According to r²SCAN, AcCu2Al5 in Immm has a volume of 18 Å³/atom. According to r²SCAN, the (11̄0) surface of CaAsP₂ in P1̄ has a surface energy of 0.6 J/m2. At the r²SCAN+rVV10 level, alpha-trilithium borate shows an energy of formation of -2.4 eV/atom. According to r²SCAN+rVV10, barium trisulfide in Aea2 has a shear modulus of 7 GPa and a Young's modulus of 21 GPa.